Relaxed structures from a DFT study of Be on Ga's site at the Ga core of the 90° Shockley partial in GaSb (F-43m)

They can include metastable forms and reference structures, such as a clean host or a free molecule. Learned potentials proposed many of the starting structures, and made any amorphous part.

The defect in the dipole's cell (BeGa287Sb288), relaxed in r2SCAN:
576
Lattice="21.2393 -21.3152 0.0118 23.7565 21.3152 -0.032 0 0 17.3492" pbc="T T T"
Sb 22.122 -18.205 0.013
Ga 24.601 -17.309 0.012
Sb 24.49 -14.652 0.009
Sb 16.973 -14.634 0.011
Ga 19.483 -13.746 0.014
Ga 26.959 -13.721 0.002
Sb 11.882 -11.092 0.022
Sb 19.444 -11.083 0.01
Sb 26.921 -11.079 0.001
Ga 21.954 -10.204 0.007
Sb 29.428 -7.57 -0.004
Sb 21.985 -7.543 0.007
Ga 24.493 -6.655 0.003
Ga 31.921 -6.711 0.016
Ga 9.308 -6.611 0.017
Ga 16.984 -6.636 0.001
Sb 31.966 -4.058 0.016
Sb 24.611 -3.994 0.002
Sb 9.221 -3.944 0.017
Ga 4.15 -3.101 0.018
Ga 19.655 -3.101 0
Ga 27.121 -3.099 -0.006
Sb 20.005 -0.454 -0.002
Ga 1.232 0.451 0.033
Sb 22.847 3.106 -0.005
Sb 38.349 3.063 0.006
Ga 17.92 4.03 -0.006
Ga 25.371 4.01 -0.004
Ga 40.846 4.02 -0.009
Sb 33.096 6.606 0.024
Sb 18.056 6.67 -0.004
Sb 25.497 6.668 -0.002
Ga 28.019 7.549 0.002
Ga 35.627 7.527 -0.005
Ga 20.534 7.554 -0.005
Sb 20.57 10.203 0.001
Sb 28.063 10.214 -0.001
Ga 15.606 11.032 0.02
Ga 23.055 11.104 -0.008
Ga 30.58 11.102 0.012
Sb 23.022 13.762 -0.01
Sb 30.559 13.773 -0.004
Ga 18.053 14.566 -0.016
Ga 25.514 14.656 -0.012
Sb 25.409 17.315 -0.018
Ga 20.402 18.18 -0.016
Sb 3.776 -0.445 0.096
Ga 8.61 0.437 0.079
Ga 33.071 3.912 0.069
Sb 15.583 13.671 0.066
Ga 34.466 -3.266 0.188
Ga 14.962 0.74 0.326
Sb 34.985 -0.685 0.696
Ga 12.674 0.674 1.339
Sb 37.625 -0.66 1.919
Sb 13.23 -3.849 2.003
Sb 11.88 3.163 2.015
Sb 30.63 -11.109 2.143
Ga 33.134 -10.308 2.15
Ga 13.175 -6.539 2.095
Ga 15.857 -3.024 2.135
Sb 31.103 -0.501 2.121
Sb 23.726 -0.442 2.149
Ga 26.277 0.461 2.092
Ga 42.514 0.472 2.139
Ga 7.049 4.052 2.11
Ga 14.311 4.125 2.074
Ga 9.428 7.576 2.09
Ga 24.121 18.194 2.148
Sb 18.388 -18.191 2.179
Ga 20.88 -17.291 2.183
Sb 20.752 -14.638 2.178
Sb 28.194 -14.625 2.152
Ga 15.657 -13.79 2.181
Ga 23.247 -13.755 2.174
Sb 15.651 -11.101 2.172
Sb 23.202 -11.099 2.171
Ga 10.623 -10.157 2.194
Ga 18.176 -10.202 2.181
Ga 25.692 -10.205 2.172
Sb 33.116 -7.678 2.162
Sb 25.716 -7.552 2.17
Sb 10.637 -7.458 2.181
Sb 18.212 -7.529 2.186
Ga 20.741 -6.654 2.178
Ga 28.211 -6.677 2.162
Sb 5.458 -3.965 2.195
Sb 20.865 -3.991 2.182
Sb 28.303 -4.019 2.163
Ga 38.003 -3.276 2.168
Ga 30.798 -3.16 2.187
Ga 23.393 -3.092 2.168
Ga 7.968 -3.018 2.229
Sb 16.403 -0.406 2.23
Ga 5.087 0.459 2.248
Ga 18.899 0.452 2.2
Sb 4.606 3.103 2.167
Sb 19.124 3.106 2.156
Sb 26.633 3.107 2.151
Ga 36.933 3.862 2.168
Ga 21.623 3.998 2.161
Ga 29.203 3.968 2.16
Sb 29.294 6.643 2.162
Sb 36.884 6.572 2.157
Sb 14.346 6.742 2.157
Sb 21.756 6.654 2.164
Ga 16.841 7.545 2.164
Ga 31.838 7.508 2.205
Ga 24.254 7.559 2.165
Sb 16.852 10.181 2.186
Sb 24.301 10.22 2.165
Sb 31.868 10.204 2.179
Ga 19.326 11.079 2.169
Ga 26.806 11.115 2.165
Sb 19.289 13.728 2.169
Sb 26.788 13.78 2.161
Ga 21.763 14.633 2.161
Ga 29.296 14.684 2.167
Sb 21.652 17.287 2.151
Sb 23.776 20.854 2.158
Ga 35.588 -6.825 2.274
Sb 34.287 3.01 2.292
Sb 35.56 -4.192 2.375
Sb 7.677 -0.356 2.413
Ga 33.548 0.442 2.612
Sb 12.673 -0.37 3.872
Ga 12.081 -2.965 4.227
Sb 41.228 -0.465 4.245
Ga 29.871 0.445 4.242
Ga 38.653 0.452 4.201
Ga 10.682 4.1 4.214
Sb 22.132 -18.201 4.349
Ga 24.612 -17.304 4.348
Sb 24.483 -14.655 4.343
Sb 16.97 -14.647 4.344
Ga 19.482 -13.757 4.345
Ga 26.964 -13.771 4.335
Sb 19.446 -11.095 4.343
Sb 26.909 -11.124 4.335
Ga 29.393 -10.26 4.318
Ga 14.394 -10.152 4.33
Ga 21.956 -10.214 4.34
Sb 21.989 -7.554 4.339
Sb 29.383 -7.626 4.329
Sb 14.412 -7.458 4.303
Ga 31.885 -6.861 4.33
Ga 24.492 -6.657 4.336
Sb 31.883 -4.241 4.329
Sb 24.609 -4 4.332
Ga 19.621 -3.08 4.347
Ga 27.114 -3.108 4.328
Sb 27.382 -0.453 4.302
Ga 1.251 0.461 4.328
Sb 15.431 3.109 4.26
Sb 22.857 3.107 4.327
Sb 38.319 3.097 4.32
Sb 8.209 3.226 4.322
Ga 17.919 3.978 4.331
Ga 25.384 4.006 4.321
Ga 40.843 4.007 4.308
Sb 18.032 6.635 4.338
Sb 10.657 6.73 4.253
Sb 25.512 6.671 4.327
Ga 20.519 7.526 4.332
Ga 35.627 7.512 4.336
Ga 13.135 7.585 4.327
Ga 28.035 7.562 4.326
Sb 13.119 10.21 4.339
Sb 20.559 10.181 4.333
Sb 28.087 10.236 4.327
Ga 23.044 11.09 4.334
Ga 30.61 11.147 4.337
Sb 23.011 13.748 4.33
Sb 30.622 13.836 4.329
Ga 18.053 14.59 4.347
Ga 25.502 14.642 4.326
Sb 25.387 17.299 4.319
Ga 20.409 18.198 4.314
Sb 11.882 -11.102 4.355
Ga 16.958 -6.596 4.35
Ga 9.389 -6.494 4.358
Sb 39.217 -4.075 4.362
Sb 17.046 -3.922 4.356
Sb 9.415 -3.784 4.359
Ga 4.118 -3.115 4.351
Sb 3.76 -0.456 4.351
Sb 19.988 -0.435 4.419
Ga 15.159 0.44 4.39
Ga 22.536 0.456 4.357
Sb 30.432 3.063 4.357
Sb 33.09 6.596 4.406
Ga 15.62 11.021 4.364
Sb 15.603 13.651 4.406
Ga 34.291 -3.294 4.541
Ga 33.054 3.899 4.466
Ga 8.792 0.659 4.686
Sb 33.802 -0.699 5.066
Ga 11.075 0.65 5.696
Sb 31.15 -0.675 6.261
Sb 37.666 -0.506 6.433
Ga 42.494 0.457 6.42
Sb 11.823 3.14 6.371
Ga 9.433 7.568 6.443
Sb 18.363 -18.202 6.514
Ga 20.863 -17.306 6.517
Sb 20.74 -14.649 6.518
Sb 28.19 -14.615 6.522
Ga 23.238 -13.768 6.516
Ga 15.704 -13.738 6.511
Sb 15.674 -11.066 6.496
Sb 23.191 -11.111 6.513
Sb 30.632 -11.109 6.488
Ga 33.122 -10.263 6.521
Ga 10.623 -10.163 6.523
Ga 18.195 -10.188 6.509
Ga 25.682 -10.222 6.502
Sb 25.698 -7.572 6.506
Sb 33.11 -7.635 6.53
Sb 10.635 -7.467 6.524
Sb 18.228 -7.524 6.503
Ga 20.754 -6.653 6.506
Ga 28.193 -6.715 6.501
Ga 13.171 -6.546 6.494
Sb 28.254 -4.071 6.503
Sb 5.431 -3.999 6.511
Sb 20.878 -3.995 6.502
Sb 13.219 -3.855 6.481
Ga 30.745 -3.278 6.479
Ga 37.962 -3.173 6.51
Ga 23.405 -3.097 6.503
Ga 7.929 -3.046 6.508
Sb 23.75 -0.449 6.515
Ga 26.257 0.479 6.493
Sb 4.598 3.116 6.51
Sb 19.12 3.093 6.507
Sb 26.609 3.123 6.502
Ga 14.312 3.998 6.462
Ga 21.63 3.986 6.497
Ga 29.161 4.005 6.495
Ga 37.039 3.991 6.527
Ga 7.05 4.066 6.519
Sb 14.329 6.649 6.484
Sb 21.753 6.647 6.502
Sb 29.278 6.67 6.505
Sb 36.95 6.66 6.503
Ga 16.817 7.515 6.511
Ga 24.256 7.545 6.497
Ga 31.815 7.547 6.541
Sb 16.842 10.159 6.533
Sb 24.3 10.206 6.499
Sb 31.859 10.228 6.516
Ga 19.324 11.052 6.503
Ga 26.805 11.096 6.497
Sb 19.299 13.699 6.5
Sb 26.776 13.76 6.493
Ga 21.762 14.64 6.497
Ga 29.282 14.656 6.492
Sb 21.656 17.3 6.488
Ga 24.129 18.207 6.488
Sb 23.802 20.87 6.464
Ga 35.597 -6.811 6.58
Sb 35.567 -4.178 6.649
Ga 15.814 -2.998 6.553
Sb 7.339 -0.431 6.616
Ga 4.86 0.455 6.557
Ga 18.676 0.453 6.581
Sb 34.519 3.062 6.636
Sb 16.073 -0.34 6.737
Ga 35.238 0.488 6.945
Sb 11.072 -0.405 8.209
Ga 30.135 0.449 8.543
Sb 14.445 -7.507 8.642
Ga 11.72 -2.997 8.555
Sb 27.55 -0.457 8.594
Sb 41.386 -0.467 8.626
Ga 38.903 0.435 8.553
Sb 30.469 3.092 8.635
Ga 10.698 4.081 8.564
Sb 10.649 6.709 8.612
Sb 22.124 -18.205 8.689
Ga 24.604 -17.309 8.69
Sb 24.49 -14.652 8.684
Sb 16.973 -14.634 8.686
Ga 19.484 -13.746 8.688
Ga 26.959 -13.72 8.678
Sb 11.881 -11.091 8.696
Sb 19.444 -11.083 8.684
Sb 26.922 -11.078 8.675
Ga 14.405 -10.186 8.67
Ga 21.955 -10.204 8.681
Ga 29.416 -10.216 8.658
Sb 29.428 -7.569 8.671
Sb 21.985 -7.543 8.681
Ga 24.493 -6.656 8.677
Ga 31.922 -6.713 8.694
Ga 9.306 -6.614 8.693
Ga 16.983 -6.633 8.677
Sb 31.967 -4.06 8.691
Sb 39.207 -4.105 8.654
Sb 17.102 -3.97 8.674
Sb 24.611 -3.994 8.676
Sb 9.218 -3.948 8.695
Ga 4.15 -3.1 8.693
Ga 19.655 -3.102 8.676
Ga 27.122 -3.099 8.668
Sb 20.007 -0.456 8.678
Ga 1.233 0.452 8.71
Ga 22.52 0.459 8.659
Sb 8.273 3.11 8.66
Sb 22.844 3.107 8.676
Sb 38.35 3.063 8.68
Sb 15.511 3.238 8.689
Ga 33.071 3.912 8.743
Ga 17.991 4.049 8.678
Ga 25.369 4.01 8.672
Ga 40.847 4.02 8.665
Sb 33.096 6.606 8.698
Sb 18.062 6.683 8.684
Sb 25.496 6.668 8.673
Ga 13.139 7.541 8.656
Ga 28.018 7.548 8.677
Ga 35.627 7.527 8.669
Ga 20.545 7.559 8.673
Sb 13.125 10.171 8.66
Sb 20.573 10.208 8.678
Sb 28.062 10.213 8.674
Ga 15.61 11.035 8.702
Ga 23.058 11.106 8.668
Ga 30.579 11.101 8.687
Sb 15.583 13.674 8.742
Sb 23.023 13.764 8.665
Sb 30.557 13.772 8.671
Ga 18.054 14.568 8.66
Ga 25.515 14.657 8.663
Sb 25.41 17.316 8.657
Ga 20.402 18.181 8.659
Sb 3.776 -0.444 8.775
Ga 8.6 0.433 8.758
Ga 34.466 -3.266 8.863
Ga 14.947 0.677 9.011
Sb 34.985 -0.685 9.37
Ga 12.659 0.669 10.022
Sb 37.625 -0.66 10.593
Sb 13.231 -3.846 10.684
Sb 11.883 3.159 10.709
Sb 28.193 -14.622 10.829
Ga 23.247 -13.755 10.849
Sb 15.651 -11.101 10.847
Sb 23.202 -11.099 10.846
Sb 30.63 -11.107 10.823
Ga 33.134 -10.307 10.845
Ga 25.693 -10.205 10.848
Sb 33.116 -7.677 10.843
Sb 25.716 -7.552 10.845
Ga 28.211 -6.677 10.837
Ga 13.175 -6.536 10.772
Sb 28.303 -4.019 10.838
Ga 38.003 -3.276 10.843
Ga 23.393 -3.092 10.842
Ga 15.857 -3.019 10.823
Sb 31.103 -0.501 10.795
Sb 23.726 -0.442 10.825
Ga 26.277 0.461 10.767
Ga 42.513 0.473 10.815
Sb 4.606 3.103 10.848
Sb 26.632 3.107 10.827
Ga 36.933 3.862 10.842
Ga 21.624 3.998 10.849
Ga 29.203 3.968 10.834
Ga 7.047 4.056 10.803
Sb 29.294 6.643 10.837
Sb 36.884 6.572 10.831
Sb 21.757 6.655 10.845
Ga 9.427 7.578 10.784
Ga 24.254 7.559 10.842
Sb 24.302 10.22 10.841
Ga 19.326 11.078 10.847
Ga 26.806 11.116 10.84
Sb 19.289 13.727 10.845
Sb 26.788 13.78 10.836
Ga 21.763 14.632 10.836
Ga 29.297 14.685 10.843
Sb 21.652 17.287 10.825
Ga 24.121 18.194 10.823
Sb 23.776 20.854 10.834
Sb 18.388 -18.191 10.854
Ga 20.88 -17.291 10.858
Sb 20.752 -14.638 10.853
Ga 15.656 -13.79 10.855
Ga 10.623 -10.157 10.869
Ga 18.176 -10.203 10.855
Sb 10.637 -7.459 10.856
Sb 18.212 -7.529 10.861
Ga 20.741 -6.654 10.852
Sb 5.459 -3.964 10.87
Sb 20.866 -3.991 10.858
Ga 30.798 -3.16 10.862
Ga 7.968 -3.014 10.907
Sb 16.399 -0.402 10.935
Ga 5.092 0.46 10.927
Ga 18.895 0.454 10.876
Sb 19.126 3.107 10.862
Ga 14.313 4.12 10.862
Sb 14.344 6.74 10.855
Ga 16.839 7.543 10.859
Ga 31.838 7.508 10.88
Sb 16.851 10.18 10.867
Sb 31.868 10.204 10.854
Ga 35.589 -6.824 10.952
Sb 34.286 3.01 10.966
Sb 35.56 -4.191 11.051
Sb 7.684 -0.351 11.1
Ga 33.548 0.443 11.286
Sb 12.677 -0.36 12.557
Ga 12.079 -2.954 12.905
Sb 41.227 -0.465 12.92
Ga 29.871 0.446 12.916
Ga 38.653 0.452 12.875
Ga 10.706 4.088 12.941
Sb 10.669 6.724 12.932
Sb 22.13 -18.202 13.025
Ga 24.609 -17.304 13.026
Sb 24.482 -14.655 13.019
Sb 16.969 -14.648 13.018
Ga 19.482 -13.758 13.019
Ga 26.964 -13.77 13.014
Sb 11.882 -11.102 13.03
Sb 19.447 -11.096 13.017
Sb 26.908 -11.124 13.011
Ga 29.393 -10.26 12.998
Ga 14.394 -10.152 13.005
Ga 21.956 -10.214 13.015
Sb 21.989 -7.554 13.014
Sb 29.382 -7.626 13.005
Sb 14.412 -7.458 12.978
Ga 31.884 -6.858 13.009
Ga 24.492 -6.657 13.011
Ga 16.959 -6.599 13.026
Ga 9.39 -6.494 13.033
Sb 31.882 -4.239 13.005
Sb 39.217 -4.077 13.037
Sb 24.609 -4 13.006
Sb 17.048 -3.927 13.036
Sb 9.416 -3.784 13.035
Ga 4.117 -3.115 13.026
Ga 19.621 -3.078 13.022
Ga 27.114 -3.108 13.002
Sb 3.761 -0.455 13.028
Sb 27.383 -0.453 12.977
Ga 1.251 0.46 13.004
Ga 22.533 0.455 13.032
Sb 22.86 3.106 13.009
Sb 30.432 3.063 13.031
Sb 38.319 3.097 12.995
Sb 8.222 3.232 13.004
Ga 17.861 3.967 13.017
Ga 25.386 4.006 12.998
Ga 40.843 4.007 12.983
Sb 18.026 6.626 13.027
Sb 25.512 6.671 13.003
Ga 20.51 7.524 13.01
Ga 35.627 7.512 13.011
Ga 28.035 7.562 13.001
Sb 13.123 10.191 13.024
Sb 20.557 10.178 13.01
Sb 28.087 10.236 13.003
Ga 15.617 11.018 13.046
Ga 23.041 11.089 13.01
Ga 30.61 11.147 13.012
Sb 23.01 13.747 13.005
Sb 30.622 13.836 13.003
Ga 18.052 14.588 13.023
Ga 25.501 14.641 13.002
Sb 25.387 17.299 12.994
Ga 20.409 18.197 12.989
Sb 19.984 -0.432 13.097
Ga 15.153 0.506 13.075
Sb 15.352 3.176 13.098
Ga 33.054 3.899 13.141
Sb 33.09 6.596 13.081
Ga 13.157 7.56 13.058
Sb 15.602 13.648 13.082
Ga 34.291 -3.294 13.216
Ga 8.818 0.671 13.372
Sb 33.801 -0.699 13.741
Ga 11.108 0.727 14.379
Sb 31.15 -0.673 14.936
Sb 11.983 3.177 15.04
Sb 37.665 -0.506 15.108
Ga 42.492 0.457 15.094
Be 14.294 4.013 15.13
Ga 9.441 7.561 15.119
Sb 23.8 20.868 15.138
Sb 18.361 -18.203 15.188
Ga 20.86 -17.306 15.192
Sb 20.739 -14.649 15.193
Sb 28.193 -14.614 15.197
Ga 23.237 -13.768 15.19
Ga 15.703 -13.738 15.186
Sb 15.674 -11.067 15.17
Sb 23.19 -11.11 15.187
Sb 30.635 -11.114 15.163
Ga 33.124 -10.266 15.196
Ga 10.623 -10.163 15.198
Ga 18.196 -10.19 15.183
Ga 25.682 -10.222 15.178
Sb 25.698 -7.571 15.181
Sb 33.11 -7.637 15.205
Sb 10.636 -7.467 15.198
Sb 18.23 -7.527 15.178
Ga 20.755 -6.653 15.18
Ga 28.192 -6.715 15.176
Ga 13.17 -6.544 15.168
Sb 28.253 -4.07 15.178
Sb 5.432 -3.998 15.185
Sb 20.879 -3.995 15.176
Sb 13.221 -3.852 15.154
Ga 30.743 -3.276 15.154
Ga 37.962 -3.173 15.184
Ga 23.405 -3.098 15.177
Ga 7.929 -3.044 15.181
Ga 15.814 -2.99 15.225
Sb 23.749 -0.45 15.189
Ga 4.867 0.455 15.23
Ga 26.257 0.478 15.167
Sb 4.599 3.116 15.185
Sb 19.107 3.102 15.183
Sb 26.613 3.122 15.177
Ga 21.618 3.983 15.173
Ga 29.164 4.005 15.17
Ga 37.039 3.991 15.202
Ga 7.05 4.066 15.195
Sb 14.325 6.481 15.155
Sb 21.751 6.645 15.177
Sb 29.279 6.67 15.18
Sb 36.95 6.66 15.177
Ga 16.759 7.483 15.186
Ga 24.252 7.543 15.171
Ga 31.815 7.547 15.216
Sb 16.831 10.133 15.207
Sb 24.299 10.205 15.174
Sb 31.86 10.229 15.19
Ga 19.311 11.039 15.178
Ga 26.804 11.096 15.172
Sb 19.294 13.69 15.175
Sb 26.777 13.76 15.168
Ga 21.757 14.635 15.171
Ga 29.282 14.656 15.166
Sb 21.654 17.297 15.163
Ga 24.127 18.204 15.162
Ga 35.596 -6.811 15.255
Sb 35.567 -4.178 15.323
Sb 7.349 -0.429 15.286
Ga 18.664 0.462 15.255
Sb 34.519 3.062 15.31
Sb 16.062 -0.334 15.409
Ga 35.238 0.488 15.62
Sb 11.082 -0.391 16.874
Ga 11.722 -2.986 17.224
Ga 30.135 0.449 17.218
Ga 38.902 0.435 17.228
Sb 15.425 3.294 17.197
Ga 10.728 4.063 17.18
Ga 14.405 -10.186 17.344
Ga 29.416 -10.216 17.329
Sb 14.446 -7.507 17.314
Sb 39.207 -4.107 17.329
Sb 17.104 -3.974 17.341
Sb 27.549 -0.457 17.269
Sb 41.386 -0.468 17.301
Ga 22.518 0.459 17.332
Sb 8.293 3.112 17.323
Sb 30.47 3.092 17.311
Sb 10.661 6.696 17.282
Ga 13.162 7.514 17.274
Sb 13.129 10.15 17.325
